DFT results

[r2SCAN with spin–orbit coupling] NaAlH3BP2O10 [C2/c]: spin splitting of the valence band = 0.00 meV, spin-splitting coefficient α_VB = 0.00 eV Å, spin-splitting energy ΔE (CB) = 0.00 meV, conduction band spin splitting parameter α_c = 0.00 eV Å
[r2SCAN with spin–orbit coupling] PbBiBS4 [P21]: spin splitting of the valence band = 6 meV, spin-splitting coefficient α_VB = 0.14 eV Å, spin-splitting energy ΔE (CB) = 100 meV